DFT results

[DFT-r2SCAN] InB4N4P [R3m]: density = 4.667 g/cm³, mean distance to the nearest neighbour = 1.666 Å, lattice constant a = 2.701 Å, lattice constant c = 41.39 Å, mean distance from the In site to its 4 nearest neighbours = 2.605 Å
[DFT-HSE06] KScZr2O6 [Imm2, #44]: density = 4.673 g/cm³, mean distance to the nearest neighbour = 2.092 Å, lattice constant a = 5.880 Å, lattice constant b = 7.895 Å, lattice constant c = 5.550 Å, mean distance from the Zr site to its 6 nearest neighbours = 2.109 Å